| crystal | space group | system | functional | κL,a [W m⁻¹ K⁻¹] | lattice thermal conductivity along [010] [W m⁻¹ K⁻¹] | lattice part of the thermal conductivity along c [W m⁻¹ K⁻¹] |
|---|---|---|---|---|---|---|
| Li2CdGeS4 | Pmn21 | at 600 K | DFT-r2SCAN | 2.8 | 1.6 | 2.3 |